{"formula": "N2/amorphous InGaZnO4 adsorption system with a bare substrate", "case": "non-dissociative adsorption, θ = 0.86 nm⁻²", "xc": "HSE06-D3//r²SCAN+rVV10", "remark": "not checked against measurements; one small patch, and a learned potential made the glass", "electronic adsorption energy ΔE_ads, exothermic negative [eV]": -0.34}
{"formula": "hydroxylated α-cristobalite SiO2(101) (single silanols, 4.9 OH/nm²)", "case": "C atom (in C10H31N5Ta; bonded to 3 H and N; one of 10 alike) of reacted Ta(NMe2)5 (turned into C10H31N5Ta (with H from the slab, on O)), adsorbed at an areal density of 0.61/nm²", "xc": "r²SCAN ΔSCF on r²SCAN+rVV10 geometries", "remark": "not checked against measurements; other products may be lower", "core-level C 1s binding-energy shift (relative to C bonded to 3 H and N in gaseous Ta(NMe2)5) [eV]": -0.03, "initial-state part of the C 1s shift (relative to C bonded to 3 H and N in gaseous Ta(NMe2)5) [eV]": 0.55, "final-state (screening) part of the C 1s shift (relative to C bonded to 3 H and N in gaseous Ta(NMe2)5) [eV]": -0.58}
{"formula": "Ru", "sg": "P63/mmc", "case": "Mo impurity on the (0001) surface, Mo adsorbed in an hcp hollow on the terrace, one atom per 8.1 Å of close-packed B-type step ({111}-like microfacet), unreconstructed stepped (01-19) surface, alternating A- and B-type steps, average terrace width 10.5 Å", "xc": "GGA-PBEsol", "z − z(unrelaxed terrace) [Å]": 1.66, "shortest Mo-Ru interatomic distance [Å]": 2.33}
{"formula": "amorphous HfO2 film surface with an areal OH density of 6.7/nm²", "case": "reaction O-H* + HfCp2Me2 → O-Hf(C5H5)Me2* + CpH (HfCp2Me2 = bis(cyclopentadienyl)dimethylhafnium) at a full inhibitor layer of (dimethylamino)trimethylsilane (bound by SiMe3(NMe2) + H* → SiC3H9* + C2H7N; 2.5 per nm²), 1.19 nm² surface unit cell", "xc": "HSE06-D3(BJ)//r²SCAN+rVV10", "remark": "not checked against measurements; one patch of a glass that a learned potential made", "energy change of reaction from isolated reactants to adsorbed products [eV]": 0.72, "ΔE_rxn (separated reactants → separated products) [eV]": 1.05}